scandium aluminate perovskite (Pnma, No. 62), (102) surface / DFT-r2SCAN / γ<sub>surf</sub> 1.83 J m-2